amorphous InGaZnO_x (In/Ga/Zn molar ratio 5/1/3), In atom (bonded to 5 O at 2.05 to 2.17 Å), quenched, defect-free, sample ID 3 | r2SCAN with semicore states (remark: such values missed their lab check, which had only other elements; a learned potential made the glass) | quadrupole coupling C_Q of ¹¹⁵In: -191 MHz
amorphous InGaZnO4 of low density (5.53 g/cm³), In atom (bonded to 5 O and 1 H; to 5 O without the defect; 2.04 Å from the defect) at interstitial H (charge -1; as H on metal; nearest metals In at 1.8 Å, In at 2.0 Å, In at 3.3 Å, Zn at 3.4 Å and Ga at 3.4 Å) | r²SCAN (remark: such values missed their lab check, which had only other elements; a learned potential made the glass; usually not the lowest form at this charge) | quadrupole coupling C_Q of ¹¹⁵In: 165 MHz | field-gradient asymmetry η: 0.68
amorphous InGaZnO_x (In/Ga/Zn molar ratio 10/1/1), In atom (bonded to 5 O at 2.07 to 2.24 Å), quenched, defect-free, sample ID 1 | LAK on r2SCAN geometries (remark: such values missed their lab check, which had only other elements; a learned potential made the glass) | quadrupole coupling C_Q of ¹¹⁵In: 114 MHz
amorphous In-Zn mixed oxide with a molar In-to-Zn ratio of 5:1, In atom (bonded to 6 O; 3.77 Å from the defect) at an O vacancy (charge 0; the missing O was bonded to 4 In; nearest metals In at 2.0 Å, In at 2.1 Å, In at 2.3 Å, In at 2.4 Å and In at 3.5 Å) | r²SCAN (remark: such values missed their lab check, which had only other elements; a learned potential made the glass; it may ionize in a larger cell) | quadrupole coupling C_Q of ¹¹⁵In: -110 MHz | field-gradient asymmetry η: 0.71
amorphous In-Ga-Zn oxide (In:Ga:Zn = 3:2:1), In atom (bonded to 5 O at 2.06 to 2.30 Å), defect-free, quenched sample 2 | r²SCAN (remark: such values missed their lab check, which had only other elements; a learned potential made the glass) | quadrupole coupling C_Q of ¹¹⁵In: 344 MHz | field-gradient asymmetry η: 0.12
amorphous In-Zn mixed oxide with a molar In-to-Zn ratio of 2:1, In atom (with a share of the trapped electrons; neighbours O at 2.14, 2.23 and 2.45 Å; H at 1.97 Å; nearest metal In at 3.24 Å; 1.52 Å from the defect) at an O vacancy holding one H (charge -1; as H on metal; the missing O was bonded to 3 In; nearest metals In at 1.5 Å, In at 2.1 Å, In at 2.4 Å, Zn at 2.4 Å and In at 3.6 Å) | LAK on r2SCAN geometries (remark: such values missed their lab check, which had only other elements; a learned potential made the glass; it may ionize in a larger cell; metals trap two of the electrons, and in HSE06 such forms are almost never as stable as charge +1; includes a lasting rearrangement of the glass) | quadrupole coupling C_Q of ¹¹⁵In: 189 MHz | field-gradient asymmetry η: 0.64
amorphous InGaZnO_x (In/Ga/Zn molar ratio 2/1/2), In atom (bonded to 5 O; 3.93 Å from the defect) at an O vacancy (charge +2; the missing O was bonded to 1 Ga and 3 Zn; nearest metals Ga at 1.8 Å, Zn at 2.0 Å, Zn at 2.2 Å, Zn at 2.7 Å and In at 3.6 Å) | HSE06 on r2SCAN geometries (remark: such values missed their lab check, which had only other elements; a learned potential made the glass) | quadrupole coupling C_Q of ¹¹⁵In: 122 MHz
amorphous In-Ga mixed oxide with a molar In-to-Ga ratio of 1:1, In atom (bonded to 6 O at 2.07 to 2.27 Å), quenched, defect-free, sample ID 2 | HSE06 on r2SCAN geometries (remark: such values missed their lab check, which had only other elements; a learned potential made the glass) | quadrupole coupling C_Q of ¹¹⁵In: -206 MHz
amorphous In-Ga mixed oxide with a molar In-to-Ga ratio of 3:1, In atom (bonded to 5 O and 1 H; to 6 O without the defect; 2.05 Å from the defect) at an O vacancy holding two H (charge +2; as one H on metal and a hydroxyl; the missing O was bonded to 2 In and 2 Ga; nearest metals Ga at 2.0 Å, In at 2.2 Å, Ga at 2.2 Å, In at 2.7 Å and Ga at 3.4 Å) | HSE06 on r2SCAN geometries (remark: such values missed their lab check, which had only other elements; a learned potential made the glass) | quadrupole coupling C_Q of ¹¹⁵In: -212 MHz
amorphous In-Zn mixed oxide with a molar In-to-Zn ratio of 1:1, In atom (bonded to 5 O; 3.91 Å from the defect) at an O vacancy holding two H (charge 0; as two H on metals; the missing O was bonded to 4 In; nearest metals In at 2.1 Å, In at 2.2 Å, In at 2.2 Å, In at 2.3 Å and Zn at 3.5 Å) | HSE06 on r2SCAN geometries (remark: such values missed their lab check, which had only other elements; a learned potential made the glass) | quadrupole coupling C_Q of ¹¹⁵In: 218 MHz
amorphous InGaZnO_x (In/Ga/Zn molar ratio 3/1/2), In atom (bonded to 6 O; 3.08 Å from the defect) at interstitial H (charge -1; as H on metal; nearest metals In at 1.8 Å, Ga at 2.2 Å, Zn at 2.3 Å, In at 3.1 Å and In at 3.3 Å) | r²SCAN (remark: such values missed their lab check, which had only other elements; a learned potential made the glass; usually not the lowest form at this charge; the sign means little, as η is near 1) | quadrupole coupling C_Q of ¹¹⁵In: 302 MHz | field-gradient asymmetry η: 0.90
amorphous InGaZnO_x (In/Ga/Zn molar ratio 4/1/1), In atom (bonded to 5 O; 3.93 Å from the defect) at an O vacancy holding one H (charge +1; as H on metal; the missing O was bonded to 4 In; nearest metals In at 2.0 Å, In at 2.1 Å, In at 2.2 Å, In at 2.8 Å and In at 3.7 Å) | HSE06 on r2SCAN geometries (remark: such values missed their lab check, which had only other elements; a learned potential made the glass) | quadrupole coupling C_Q of ¹¹⁵In: 171 MHz
amorphous InGaZnO_x (In/Ga/Zn molar ratio 1/1/4), In atom (bonded to 5 O; 2.47 Å from the defect) at interstitial H (charge +1; as a hydroxyl; nearest metals In at 2.5 Å, Zn at 2.5 Å, Zn at 2.5 Å, Zn at 2.7 Å and In at 2.8 Å) | r²SCAN (remark: such values missed their lab check, which had only other elements; a learned potential made the glass; includes a lasting rearrangement of the glass) | quadrupole coupling C_Q of ¹¹⁵In: 212 MHz | field-gradient asymmetry η: 0.62
amorphous InGaZnO_x (In/Ga/Zn molar ratio 4/2/3), In atom (bonded to 4 O; to 5 O without the defect; 2.93 Å from the defect) at an O vacancy holding one H (charge +1; as H on metal; the missing O was bonded to 2 In and 1 Ga; nearest metals Ga at 1.6 Å, In at 2.1 Å, In at 2.9 Å, In at 3.1 Å and Ga at 3.2 Å) | LAK on r2SCAN geometries (remark: such values missed their lab check, which had only other elements; a learned potential made the glass) | quadrupole coupling C_Q of ¹¹⁵In: 251 MHz
amorphous In-Ga-Zn oxide (In:Ga:Zn = 2:2:1), In atom (bonded to 4 O at 2.02 to 2.12 Å), defect-free, quenched sample 4 | r²SCAN (remark: such values missed their lab check, which had only other elements; a learned potential made the glass) | quadrupole coupling C_Q of ¹¹⁵In: 241 MHz | field-gradient asymmetry η: 0.77
amorphous InGaZnO_x (In/Ga/Zn molar ratio 2/3/1), In atom (bonded to 4 O; 3.73 Å from the defect) at interstitial H (charge +1; as a hydroxyl; nearest metals Ga at 2.4 Å, In at 2.6 Å, In at 2.9 Å, Zn at 3.0 Å and Ga at 3.1 Å) | r²SCAN (remark: such values missed their lab check, which had only other elements; a learned potential made the glass; includes a lasting rearrangement of the glass) | quadrupole coupling C_Q of ¹¹⁵In: -177 MHz | field-gradient asymmetry η: 0.61